Simulation summary

NiPtAl2 [P4/mmm], +3% shear strain between [100] and [001] by PBEsol => density of states within about 0.2 eV of the Fermi level 0.415 states/eV per atom, mean Fermi velocity 6.587 10⁵ m/s, energy relative to the unstrained cell 4.029 meV/atom, shear stress 3.308 GPa